Simulation summary

| formula | symmetry | system | theory | remark | result |
|---|---|---|---|---|---|
| CCHCC* → CHC* + C2* on Mo(110) | - | - | optB88-vdW//rev-vdW-DF2 | the same calculation in rev-vdW-DF2 missed its lab check | reaction barrier measured from the adsorbed reactant 0.34 eV |
| YAG (Y<sub>3</sub>Al<sub>5</sub>O<sub>12</sub>) | - | In on the Al site, at the 16a Wyckoff position with 6 O nearest neighbours, average distance 1.92 Å | HSE06 | this charge state isn't settled | shortest In–O bond length, q = +1 2.10 Å; magnitude of the In displacement from its lattice site for defect charge +1 0.04 Å; shortest In–O bond length, q = 0 2.11 Å; magnitude of the In displacement from its lattice site for defect charge 0 0.00 Å |
| amorphous In-Ga-Zn oxide (In:Ga:Zn = 3:1:1) | - | O atom (neighbours Ga at 1.91 Å (which has 4 O), In at 2.16 Å (5 O), In at 2.18 Å (6 O), In at 2.33 Å (6 O); 2.5 Å from the defect) at an O vacancy (charge 0; the missing O was bonded to 3 In and 1 Ga; nearest metals In at 2.1 Å, In at 2.1 Å, Ga at 2.2 Å, In at 2.4 Å and In at 2.6 Å) | LAK ΔSCF on r²SCAN geometries | not checked against measurements; a learned potential made the glass; it may ionize in a larger cell | ΔBE(O 1s) relative to the O mean in the defect-free film 0.28 eV |
| HfO<sub>2</sub>(-111) (monoclinic, hydroxylated, 2.3 terminal OH nm⁻² + 2.3 bridging OH nm⁻²) | - | Br atom (in Br3Hf; bonded to Hf) of the adsorbed product of the step O-H* + HfBr4 → O-HfBr3* + HBr, coverage 0.76 × 10¹⁴ cm⁻² | HSE06 ΔSCF on r²SCAN+rVV10 geometries | its lab check passed, but had no case like this; the product may have lower forms | BE(Br 3d5/2) relative to E<sub>vac</sub> of the surface prior to adsorption (single-line experimental calibration) 74.01 eV |
| amorphous TiO<sub>2</sub> with 4.1 OH per 100 Å² of surface | - | reaction O-H* + MoO2(acac)2 → O-MoO(OH)(acac)2* (MoO2(acac)2 = bis(acetylacetonato)dioxomolybdenum), surface cell area 1.46 nm², p = 10 Pa | transition-state theory on ωB97M-V//r²SCAN+rVV10 | r2SCAN+rVV10 missed its lab check on sticking probabilities; a higher saddle may lie on the way; a lower path may exist; a lower, reacted state exists; one patch of a glass that a learned potential made; the product can fall back, so it assumes a further step that takes 1 s; with estimated vibrations | log10 of net reaction events per site per second at 150 °C, disregarding competing reactions -9.3; log10 of net reaction events per site per second at 250 °C, disregarding competing reactions -8.8; log10 of net reaction events per site per second at 350 °C, disregarding competing reactions -10.2; log10 of net reaction events per site per second at 450 °C, disregarding competing reactions -11.2 |
| amorphous InGaZnO4 (cooled at 3 K/ps) | - | O atom (bonded to 2 In and 1 Ga; 2.29 Å from the defect) at an O vacancy (charge +2; the missing O was bonded to 3 In and 1 Zn; nearest metals In at 2.2 Å, In at 2.3 Å, In at 2.6 Å, Zn at 2.7 Å and Ga at 3.1 Å) | r2SCAN | not checked against measurements; a learned potential made the glass; without the cell's charged background, about 0.2 eV higher per unit of positive charge; with the core hole its sign may differ | initial-state O 1s core-level binding energy shift relative to the O average in the defect-free film 0.30 eV; ΔE<sub>B</sub>(O 1s, initial state) with respect to the same site in the defect-free cell 0.76 eV |
| SnO<sub>2</sub> (P42/mnm) doped on the Sn site at an atomic ratio Ge/(Ge + Sn) = 2.08% (5.7×10²⁰ cm⁻³) | - | neutral dopants in a periodic supercell, undoped r2SCAN lattice parameters, without SOC | TASK on r²SCAN geometries | not checked against measurements | conduction electron group velocity as a fraction of the undoped band's at the filling level for one electron per dopant atom, corrected for folding by the dopant superlattice 1; conduction-band unfolding weight at the nominal Fermi energy for one electron per impurity 99 %; contribution of germanium orbitals to the conduction band at the hypothetical Fermi surface for one electron per dopant 1.4 %; pre-doping CB weight on the replaced atom at E<sub>F</sub> for 1 e⁻ per dopant 1.2 % |
| oxidative attack of H<sub>2</sub>O<sub>2</sub> on the Ge–Si bond of the Ge(SiH<sub>3</sub>)(OH)<sub>2</sub>–SiH<sub>3</sub> cluster model of SiGe in water | - | no further explicit waters, etchant at 1 mol/L, one-step oxidation | ωB97M-V/SMD//B3LYP-D4 | this method missed its lab check; B3LYP-D4 and ωB97M-V disagree, so the saddle may be misplaced; a lower path may exist; probably too high, as this functional overestimates saddles with a long O-O bond; ωB97M-V's barriers for Ge and SiGe are far above those from measured etch rates | in vacuo electronic energy contribution to the free energy of activation at 25 °C 109.9 kJ/mol; implicit solvation contribution to the free energy barrier at 25 °C 8.2 kJ/mol; ZPE contribution to ΔG‡ at 25 °C 1.5 kJ/mol; thermal enthalpy component of the free energy barrier at 25 °C 0.6 kJ/mol; ΔG‡ − ΔH‡ at 25 °C (entropic term, −TΔS‡) 39.1 kJ/mol |
| reaction SiI<sub>4</sub>(g) + e⁻ → SiI<sub>3</sub>⁻(g) + I(g) | - | - | PBE0-D3(BJ)//ωB97X-D3(BJ) | not checked against measurements | thermochemical onset at 0 K -0.35 eV |
| wurtzite AlN | - | B on the Al site next to a missing Al atom, charge 0, spin 3/2, about C1 symmetry, nucleus: Al with 4 N at 1.87 to 1.93 Å, 1.93 Å from the atom with the most spin | r²SCAN on HSE06 geometries | the isotropic part lacks core polarization | ²⁷Al isotropic hyperfine coupling constant -9.20 MHz; b(²⁷Al) = (A<sub>∥</sub> − A<sub>iso</sub>)/2 0.15 MHz |
| the reaction CNH2* → CNH* + H* on Si-terminated C54-TiSi2(111) | - | - | harmonic transition-state theory on r²SCAN+rVV10//rev-vdW-DF2 | the same calculation in rev-vdW-DF2 missed its lab check on barriers; the surface itself rearranges | log₁₀(k_−1/s⁻¹), reverse step, per site with θ = 1 for each reacting adsorbate, T = 300 °C 5.0 |
| 4H-SiC(0001) surface with one OH group bonded to each topmost Si | - | butanethiol adsorbed, supercell area of 0.98 nm² | transition-state theory on HSE06-D3(BJ)//r²SCAN+rVV10 | not checked against measurements; on the hexagonally stacked one of this polytype's two terraces | decadic logarithm of the molecular desorption rate constant in s⁻¹ at 150 °C 12.0; decadic logarithm of the molecular desorption rate constant in s⁻¹ at 250 °C 13.0 |
| monoclinic Ga<sub>2</sub>O<sub>3</sub> | - | N on the O site, O site with CN = 3 (two neighbors are tetrahedral Ga), charge state -1, carrier scattering omitted, defect density 1E20/cm3, direction-averaged | PBEsol (partly with r²SCAN force constants) + T-matrix and Boltzmann transport | the same calculation in r2SCAN missed its lab check on dopants that give free carriers; the defect's scattering is probably a little low | κ<sub>L</sub> at 200 K 27.1 W m-1 K-1; κ<sub>L</sub> at 400 K 11.9 W m-1 K-1; κ<sub>L</sub> at 600 K 7.70 W m-1 K-1 |
| an isolated pair of neutral B and O atoms | - | lowest electronic state found, relative to the separate atoms | scalar-relativistic PBE0 | not checked against measurements | pair interaction energy at an interatomic distance of 0.6 Å 67.11 eV; pair interaction energy at an interatomic distance of 0.7 Å 30.46 eV; pair interaction energy at an interatomic distance of 0.8 Å 10.27 eV; pair interaction energy at an interatomic distance of 0.9 Å -0.415 eV; pair interaction energy at an interatomic distance of 1 Å -5.696 eV |
| an isolated pair of neutral Xe and Lu atoms | - | lowest electronic state found, relative to the separate atoms | scalar-relativistic ωB97M-V | not checked against measurements | pair interaction energy at an interatomic distance of 0.9 Å 465.2 eV; pair interaction energy at an interatomic distance of 1 Å 302.7 eV; pair interaction energy at an interatomic distance of 1.1 Å 202.4 eV; pair interaction energy at an interatomic distance of 1.2 Å 137.3 eV; pair interaction energy at an interatomic distance of 1.3 Å 95.39 eV; pair interaction energy at an interatomic distance of 1.4 Å 66.97 eV |
| Re single atom on freestanding graphene with a one-hexagon pore whose 6 edge atoms are singly passivated by H | - | where the atom settles on the sheet | r²SCAN+rVV10 | - | electrons lost by Re according to Bader charge analysis 0.53 e; local magnetic moment on the Re atom from Hirshfeld partitioning 4.59 μ_B; total magnetization 5 μ_B; shortest Re–C distance d<sub>min</sub> 2.29 Å |
| ZrPtAl | P-62m | r2SCAN structure | HSE06 + Boltzmann transport with a constant relaxation time | the same calculation in r2SCAN missed its lab check on Hall coefficients for a constant mean free path; so anisotropic that a polycrystal's value can lie far from the mean | ordinary low-field Hall coefficient R<sub>H</sub> for B ∥ a at 295 K (negative for electrons) 5.51 ×10⁻¹⁰ m³/C; ordinary Hall coefficient R<sub>0</sub> in the low-field limit (T = 295 K, H ∥ c, negative for electrons) 15.2 ×10⁻¹⁰ m³/C; directionally averaged low-field Hall coefficient R<sub>0</sub> at T = 295 K 8.73 ×10⁻¹⁰ m³/C |
| aqueous GeF<sub>3</sub>-H + HF reaction (Ge-H cleavage) | - | 3 extra explicit H2O, [etchant] = 1 M, associative pathway | r²SCAN-D4/SMD//B3LYP-D4 | this method missed its lab check; the change with temperature is unreliable; ωB97M-V's barriers for Ge and SiGe are far above those from measured etch rates | log10 of the reaction rate per bond in 1/s from the Eyring equation at 80 °C with 1 M etchant 2.5 |
| reaction SiOCH(CH2N(CH3)2)(CH3)* → dmap* + Si* on Ni/Si-terminated NiSi(111) | - | dmap: 1-dimethylamino-2-propoxide | rev-vdW-DF2 | a lower path, on which other bonds change too, may exist; a much lower path may exist | transition-state O–Si bond length for the bond being broken 2.16 Å; magnitude of the imaginary frequency at the transition state in the rigid-slab approximation 51 1/cm; net Bader charge of the adsorbate at the transition state -0.50 e; zero-point energy correction to the forward activation energy -0.04 eV |
| interstitial H near the interface of h-BN on monolayer MoS2 | - | 3.6 Å into the h-BN from interface 2, bonded to 1 N at charge +1, bonded to 2 B at charge -1 | r²SCAN+rVV10 | one site in one model; a metastable level in HSE06; not converged with the cell's size; the same calculation in HSE06 missed its lab check | CTL (0/-1) referenced to the VBM of single-layer MoS<sub>2</sub> 1.56 eV |
| Fe3C-type Pd<sub>3</sub>Si | - | r2SCAN-relaxed structure, c < a < b | r²SCAN + SOC | - | mean Fermi velocity v<sub>F</sub> 4.70 ×10⁵ m/s |
| TaN(10-11) surface reaction CH<sub>2</sub>CCH* → CHCCH* + H* (ε phase, N-terminated slab) | - | - | harmonic transition-state theory on RPBE//rev-vdW-DF2 | - | log10(k<sub>f</sub>/s⁻¹) at 200 °C -3.2; log10(k<sub>f</sub>/s⁻¹) at 300 °C -0.2; log10(k<sub>f</sub>/s⁻¹) at 400 °C 1.9; log₁₀(k_−1/s⁻¹), reverse step, per site with θ = 1 for each reacting adsorbate, T = 300 °C 1.7 |
| reaction Cu(acac)2* → Cu(CH3C(O)CHC(CH2)O)(acac)* + H* on Al-terminated θ-CuAl2(001) precovered with 5.5 CH3 per nm² | - | 1.83 nm² cell, acac: acetylacetonate | r²SCAN+rVV10//rev-vdW-DF2 | the same calculation in rev-vdW-DF2 missed its lab check on clean surfaces' barriers; the surface itself rearranges; the layer rearranges into a higher form than its reference, and a lower one may exist | apparent activation barrier, referenced to the gas-phase reactant -2.63 eV; ΔE<sub>TS</sub> relative to the clean surface (gas-phase reference for both) 0.73 eV |
| clean (111) surface of iridium | - | N atom (in C4H10NSi; bonded to 2 C and Si) of reacted SiH3(NEt2) (split into C4H10NSi (on Ir) and 3 × H (on Ir)), coverage 0.98 × 10¹⁴ cm⁻² | PBEsol ΔSCF on r²SCAN+rVV10 geometries | its lab check passed, but had no case like this; other products may be lower | nitrogen 1s electron binding energy below the Fermi level after calibration against a single experimental peak 398.32 eV |